Simulation summary

Within PBE, rhombohedral Nb₂CN (R3̄m) is found to have an energy of formation of -0.80 eV per atom. rhombohedral aluminium arsenate (R32) was studied in r2SCAN, where its energy of formation equals -2.07 eV per atom. Experiment gives AlAsO4 (P3121) a formation enthalpy of -1431.1 kJ/mol (298.15 K). cubic PbHf₃B (Pm3̄m) was studied in r2SCAN+rVV10, where its volume equals 19.3 Å³ per atom. ThSi2 (P6/mmm) was studied in r2SCAN+rVV10, where its bulk modulus equals 117 GPa, its shear modulus equals 54 GPa and its Young's modulus equals 139 GPa. Within r2SCAN, γ''-Ni₃Nb is found to have a net moment of 0.00 μB per atom. The (11-22) surface of Pb2CdI6 (P-31m) was studied in r2SCAN+rVV10, where its surface energy equals 0.22 J/m². the singly positively charged ClV defect in cubic SiC at a strain of (−1%, −1%, −1%) was studied in VASP (PBE, k-mesh), where its zero-phonon line equals 0.8268 eV, its Huang-Rhys factor S equals 2.78 and its Stark dipole along z equals -1.38 D. Within r2SCAN, rhombohedral GdCsO₂ (R3m) is found to have a largest atomic moment of 6.87 μB, a magnetisation of 0.00 T and a lead of parallel spins over the best other order of -4 meV per magnetic atom.